orthorhombic dibarium silicate (space group No. 62), Rb on the Ba site (Rb_Ba) (7-fold site), 1 out of 8; HLE17; total magnetization of the cell 1.004 μ_B; highest spin moment of any atom 0.254 μ_B
GaIn2Hg3Te3I3 (space group No. 157); MACE-MPA-0+D3(BJ) (machine-learned potential); G_VRH 10.47 GPa; Young's modulus E in the Hill approximation 26.80 GPa; max. Γ phonon freq. (computed cell) 226.4 cm^-1; excess enthalpy over a mechanical mixture of P3m1 HgGaTeI and P3m1 HgInTeI -0.285 meV/atom; Voigt-Reuss-Hill Poisson ratio ν_VRH 0.280
aluminium diboride (space group No. 191), (11-20)-oriented surface, 4.5 Å thick film; r2SCAN+D3(BJ) (remark: doubtful: it includes the strain energy of another functional's geometry); surface energy σ 2.6 J m⁻²
In2B5N7 (space group No. 8), Al on the B site (Al_B) (site 4 of 5), 1 out of 15; MACE-MPA-0 (machine-learned potential); substitution energy E_sub -0.7 eV
Cd2SeTe (space group I-42d), (110) surface, 6.7 Å film; DFT (r2SCAN); ionization potential (IP) 5.7 eV
RbBr2Cl (space group No. 8), (010)-oriented surface, 7.7 Å thick film; mTASK; EA 3.3 eV
Mo5NbTa4 (space group No. 123), (110)-oriented surface, 9.0 Å thick film; vdW-DF2 (remark: doubtful: it includes the strain energy of another functional's geometry); surface energy σ 2.3 J m⁻²
WTa2N3 (space group No. 187), neutral vacancy on the W sublattice (V_W), 24-atom simulation cell; r2SCAN+SOC; density of states within about 0.4 eV of the Fermi energy 0.257 states/eV per atom
Zn3S2Te (space group No. 44), (100)-oriented surface, 9.9 Å thick film; HSEsol; EA 3.3 eV
BaTeSe (space group Imm2), neutral Se-on-Te antisite (4-fold site), 36-atom cell; DFT (r2SCAN); average outward movement of the atoms coordinating the defect site -0.085 Å; displacement d_max of the most displaced host atom 0.114 Å
CuLi4NBr2 (space group No. 71), (100)-oriented surface, 5.5 Å thick film; DFT (r2SCAN); surface energy σ 0.9 J m⁻²
MnSn2O2Cl2, sheet; AM05; ionization potential (IP) 4.7 eV
Rb2P2MnS6 (space group P21/c); DFT (PBEsol); net magnetic moment μ 0.5 μB/atom
Ba4SbTe2Cl (space group No. 139), (100)-oriented surface, 6.9 Å thick film; hybrid DFT (HSE06); ionization potential (IP) 3.6 eV
Y5HfN6 (space group C2/m), (010) surface, 5.1 Å film; r2SCAN+D3(BJ)-ATM; WF 2.3 eV
RhLiNa2H6 (space group No. 164), neutral Li self-interstitial (Li_i), 60 atoms per supercell, pure elements as reference; hybrid DFT (HSE06) (remark: doubtful: it includes the strain energy of another functional's geometry); defect formation energy 0.8 eV
Zn3Cd3SeTe5 (space group No. 156), neutral Cd antisite on the Te site (Cd_Te) (site 5 of 5), 36 atoms per supercell, pure elements as reference; vdW-DF (remark: doubtful: it includes the strain energy of another functional's geometry); defect formation energy 2.0 eV
RbCo3O6 (space group C2/m); DFT (r2SCAN); net magnetic moment μ 0.2 μB/atom
LaYAsSb (space group R3m), (11-20) surface, 10.8 Å film; AM05; density of states within about 0.2 eV of the Fermi energy 0.366 states/eV per atom
NbRhPt3, (001) film, about 8 Å thick ({110} on the underlying tetragonal axes); hybrid DFT (HSE06); calculated band gap Eg 0.0 eV
LaB2C (space group R-3m), neutral B-on-C antisite, 48-atom cell, from the pure elements; hybrid DFT (HSE06) (remark: doubtful: it includes the strain energy of another functional's geometry); defect formation energy 0.7 eV
Ti2Hf2CN3 (space group No. 123), B on the C site (B_C), 1 out of 4; DFT-LDA; density of states within about 0.4 eV of the Fermi energy 0.349 states/eV per atom
Ag3ScCa2 (space group No. 123), neutral Sc self-interstitial (Sc_i), 24 atoms per supercell, pure elements as reference; DFT (r2SCAN); defect formation energy 2.8 eV
Cu2SnCl6 (space group R-3), sheet, 2 layers; r2SCAN+D3(BJ); calculated band gap Eg 1.0 eV
Ir2ThGe2 (space group No. 67), As on the Ge site (As_Ge) (5-fold site), 1 out of 12; DFT (PBEsol); substitution energy E_sub 0.0 eV
Sn6Co4Ca (space group No. 121), (001)-oriented surface, 9.3 Å thick film; mBEEF; WF 4.8 eV
Lu3ScGe4 (space group Cm); DFT (r2SCAN); bulk modulus 92 GPa
SnZrS4 (space group No. 4), (100)-oriented surface, 6.2 Å thick film; DFT (r2SCAN); ionization potential (IP) 7.0 eV
Zn4Ba4N (space group No. 139), K on the Ba site (K_Ba), 1 out of 16; HSE03; density of states within about 0.4 eV of the Fermi energy 0.653 states/eV per atom
ZnAgGd2 (space group No. 123), (110)-oriented surface, 5.1 Å thick film; hybrid DFT (HSE06) (remark: doubtful: it includes the strain energy of another functional's geometry); surface energy σ 1.0 J m⁻²
MgSc5Zn4 (space group P4/mmm), (101) surface, 9.7 Å film; DFT (PBEsol); surface energy σ 1.5 J m⁻²
Hg3S2Se (space group Cc), (010) surface, 6.3 Å film; r2SCAN+D3(BJ)-ATM; ionization potential (IP) 5.6 eV